Calculated properties

Q: What does G0W0@ωB97X-D3(BJ)//ωB97X-D3(BJ) give for gaseous Hf(tBu)(OMe)3 (name: (tert-butyl)trimethoxohafnium) (remark: not checked against measurements)?
A: The binding energy of occupied level 1 counted down from the HOMO, degenerate levels counted once is 8.0 eV, the binding energy of occupied level 2 counted down from the HOMO, degenerate levels counted once is 10.2 eV, the binding energy of occupied level 3 counted down from the HOMO, degenerate levels counted once is 10.6 eV, the binding energy of occupied level 4 counted down from the HOMO, degenerate levels counted once is 11.0 eV, the binding energy of occupied level 5 counted down from the HOMO, degenerate levels counted once is 11.3 eV and the binding energy of occupied level 6 counted down from the HOMO, degenerate levels counted once is 12.7 eV.

Q: What does G0W0@ωB97X-D3(BJ)//ωB97X-D3(BJ) give for gaseous MoO(NMe2)2 (name: bis(dimethylamido)oxomolybdenum) (remark: not checked against measurements)?
A: The binding energy of occupied level 1 counted down from the HOMO, degenerate levels counted once is 6.4 eV, the binding energy of occupied level 2 counted down from the HOMO, degenerate levels counted once is 8.8 eV, the binding energy of occupied level 3 counted down from the HOMO, degenerate levels counted once is 9.7 eV, the binding energy of occupied level 4 counted down from the HOMO, degenerate levels counted once is 10.6 eV, the binding energy of occupied level 5 counted down from the HOMO, degenerate levels counted once is 12.0 eV and the binding energy of occupied level 6 counted down from the HOMO, degenerate levels counted once is 12.2 eV.

Task: estimate the G0W0@ωB97X-D3(BJ)//ωB97X-D3(BJ) result for gaseous BCl3(PMe3) (name: trichloro(trimethylphosphine)boron).
Answer: binding energy of occupied level 1 counted down from the HOMO, degenerate levels counted once 10.0 eV, binding energy of occupied level 2 counted down from the HOMO, degenerate levels counted once 10.3 eV, binding energy of occupied level 3 counted down from the HOMO, degenerate levels counted once 10.7 eV, binding energy of occupied level 4 counted down from the HOMO, degenerate levels counted once 11.4 eV, binding energy of occupied level 5 counted down from the HOMO, degenerate levels counted once 13.1 eV and binding energy of occupied level 6 counted down from the HOMO, degenerate levels counted once 13.3 eV

Task: estimate the G0W0@ωB97X-D3(BJ)//ωB97X-D3(BJ) result for gaseous IF3 (name: iodine trifluoride).
Answer: binding energy of occupied level 1 counted down from the HOMO, degenerate levels counted once 11.3 eV, binding energy of occupied level 2 counted down from the HOMO, degenerate levels counted once 13.7 eV, binding energy of occupied level 3 counted down from the HOMO, degenerate levels counted once 14.6 eV, binding energy of occupied level 4 counted down from the HOMO, degenerate levels counted once 15.1 eV, binding energy of occupied level 5 counted down from the HOMO, degenerate levels counted once 15.5 eV and binding energy of occupied level 6 counted down from the HOMO, degenerate levels counted once 16.5 eV

Task: estimate the G0W0@ωB97X-D3(BJ)//ωB97X-D3(BJ) result for gaseous InCl2(OEt) (name: dichloro(ethoxo)indium).
Answer: binding energy of occupied level 1 counted down from the HOMO, degenerate levels counted once 10.6 eV

Task: estimate the G0W0@ωB97X-D3(BJ)//ωB97X-D3(BJ) result for gaseous RhH2F (name: fluorodihydridorhodium) (remark: not checked against measurements; a species has a lower, rearranged form).
Answer: binding energy of occupied level 1 counted down from the HOMO, degenerate levels counted once 10.1 eV, binding energy of occupied level 2 counted down from the HOMO, degenerate levels counted once 10.6 eV, binding energy of occupied level 3 counted down from the HOMO, degenerate levels counted once 13.0 eV, binding energy of occupied level 4 counted down from the HOMO, degenerate levels counted once 13.4 eV, binding energy of occupied level 5 counted down from the HOMO, degenerate levels counted once 13.8 eV and binding energy of occupied level 6 counted down from the HOMO, degenerate levels counted once 14.5 eV

Q: What does G0W0@ωB97X-D3(BJ)//ωB97X-D3(BJ) give for gaseous BeMe2 (name: dimethylberyllium)?
A: The binding energy of occupied level 1 counted down from the HOMO, degenerate levels counted once is 10.7 eV.

Q: What does G0W0@ωB97X-D3(BJ)//ωB97X-D3(BJ) give for gaseous Sc(OH)(OiPr)2 (name: hydroxodiisopropoxoscandium) (remark: not checked against measurements)?
A: The binding energy of occupied level 1 counted down from the HOMO, degenerate levels counted once is 9.7 eV, the binding energy of occupied level 2 counted down from the HOMO, degenerate levels counted once is 10.1 eV, the binding energy of occupied level 3 counted down from the HOMO, degenerate levels counted once is 11.2 eV, the binding energy of occupied level 4 counted down from the HOMO, degenerate levels counted once is 12.6 eV, the binding energy of occupied level 5 counted down from the HOMO, degenerate levels counted once is 12.8 eV and the binding energy of occupied level 6 counted down from the HOMO, degenerate levels counted once is 13.3 eV.

Task: estimate the G0W0@ωB97X-D3(BJ)//ωB97X-D3(BJ) result for gaseous BMe(OtBu) (name: (tert-butoxo)(methyl)boron) (remark: not checked against measurements).
Answer: binding energy of occupied level 1 counted down from the HOMO, degenerate levels counted once 7.2 eV, binding energy of occupied level 2 counted down from the HOMO, degenerate levels counted once 11.3 eV, binding energy of occupied level 3 counted down from the HOMO, degenerate levels counted once 11.8 eV, binding energy of occupied level 4 counted down from the HOMO, degenerate levels counted once 12.4 eV, binding energy of occupied level 5 counted down from the HOMO, degenerate levels counted once 12.7 eV and binding energy of occupied level 6 counted down from the HOMO, degenerate levels counted once 13.0 eV

Task: estimate the G0W0@ωB97X-D3(BJ)//ωB97X-D3(BJ) result for gaseous n-C3F7OCH3 (name: heptafluoropropyl methyl ether).
Answer: binding energy of occupied level 1 counted down from the HOMO, degenerate levels counted once 12.6 eV, binding energy of occupied level 2 counted down from the HOMO, degenerate levels counted once 13.3 eV, binding energy of occupied level 3 counted down from the HOMO, degenerate levels counted once 13.9 eV, binding energy of occupied level 4 counted down from the HOMO, degenerate levels counted once 15.1 eV, binding energy of occupied level 5 counted down from the HOMO, degenerate levels counted once 15.7 eV and binding energy of occupied level 6 counted down from the HOMO, degenerate levels counted once 16.0 eV

Q: What does G0W0@ωB97X-D3(BJ)//ωB97X-D3(BJ) give for gaseous Ti(tBu)Cl3 (name: (tert-butyl)trichlorotitanium) (remark: not checked against measurements)?
A: The binding energy of occupied level 1 counted down from the HOMO, degenerate levels counted once is 9.6 eV, the binding energy of occupied level 2 counted down from the HOMO, degenerate levels counted once is 11.4 eV, the binding energy of occupied level 3 counted down from the HOMO, degenerate levels counted once is 11.8 eV, the binding energy of occupied level 4 counted down from the HOMO, degenerate levels counted once is 12.3 eV, the binding energy of occupied level 5 counted down from the HOMO, degenerate levels counted once is 12.5 eV and the binding energy of occupied level 6 counted down from the HOMO, degenerate levels counted once is 12.5 eV.

Q: What does G0W0@ωB97X-D3(BJ)//ωB97X-D3(BJ) give for gaseous GeCl(OH) (name: chloro(hydroxo)germanium)?
A: The binding energy of occupied level 1 counted down from the HOMO, degenerate levels counted once is 10.7 eV, the binding energy of occupied level 2 counted down from the HOMO, degenerate levels counted once is 11.8 eV, the binding energy of occupied level 3 counted down from the HOMO, degenerate levels counted once is 12.8 eV, the binding energy of occupied level 4 counted down from the HOMO, degenerate levels counted once is 13.1 eV, the binding energy of occupied level 5 counted down from the HOMO, degenerate levels counted once is 15.7 eV and the binding energy of occupied level 6 counted down from the HOMO, degenerate levels counted once is 18.5 eV.

Q: What does G0W0@ωB97X-D3(BJ)//ωB97X-D3(BJ) give for gaseous ZrF4(NCMe) (name: (acetonitrile)tetrafluorozirconium) (remark: not checked against measurements)?
A: The binding energy of occupied level 1 counted down from the HOMO, degenerate levels counted once is 13.8 eV, the binding energy of occupied level 2 counted down from the HOMO, degenerate levels counted once is 14.1 eV, the binding energy of occupied level 3 counted down from the HOMO, degenerate levels counted once is 14.2 eV, the binding energy of occupied level 4 counted down from the HOMO, degenerate levels counted once is 14.5 eV, the binding energy of occupied level 5 counted down from the HOMO, degenerate levels counted once is 15.1 eV and the binding energy of occupied level 6 counted down from the HOMO, degenerate levels counted once is 15.3 eV.

Q: What does G0W0@ωB97X-D3(BJ)//ωB97X-D3(BJ) give for gaseous AuMe(CO) (name: carbonyl(methyl)gold) (remark: not checked against measurements)?
A: The binding energy of occupied level 1 counted down from the HOMO, degenerate levels counted once is 9.5 eV, the binding energy of occupied level 2 counted down from the HOMO, degenerate levels counted once is 11.4 eV, the binding energy of occupied level 3 counted down from the HOMO, degenerate levels counted once is 11.4 eV, the binding energy of occupied level 4 counted down from the HOMO, degenerate levels counted once is 13.7 eV, the binding energy of occupied level 5 counted down from the HOMO, degenerate levels counted once is 17.5 eV and the binding energy of occupied level 6 counted down from the HOMO, degenerate levels counted once is 20.4 eV.

Task: estimate the G0W0@ωB97X-D3(BJ)//ωB97X-D3(BJ) result for gaseous Ge(OMe)3 (name: trimethoxogermanium) (remark: not checked against measurements).
Answer: binding energy of occupied level 1 counted down from the HOMO, degenerate levels counted once 8.6 eV, binding energy of occupied level 2 counted down from the HOMO, degenerate levels counted once 10.5 eV, binding energy of occupied level 3 counted down from the HOMO, degenerate levels counted once 10.7 eV, binding energy of occupied level 4 counted down from the HOMO, degenerate levels counted once 11.2 eV, binding energy of occupied level 5 counted down from the HOMO, degenerate levels counted once 11.4 eV and binding energy of occupied level 6 counted down from the HOMO, degenerate levels counted once 11.6 eV

Q: What does G0W0@ωB97X-D3(BJ)//ωB97X-D3(BJ) give for gaseous Cu(OH)(iPr-amd) (name: (N,N'-diisopropylacetamidinato)(hydroxo)copper) (remark: not checked against measurements)?
A: The binding energy of occupied level 1 counted down from the HOMO, degenerate levels counted once is 7.8 eV, the binding energy of occupied level 2 counted down from the HOMO, degenerate levels counted once is 9.1 eV, the binding energy of occupied level 3 counted down from the HOMO, degenerate levels counted once is 9.7 eV, the binding energy of occupied level 4 counted down from the HOMO, degenerate levels counted once is 9.9 eV, the binding energy of occupied level 5 counted down from the HOMO, degenerate levels counted once is 10.0 eV and the binding energy of occupied level 6 counted down from the HOMO, degenerate levels counted once is 10.4 eV.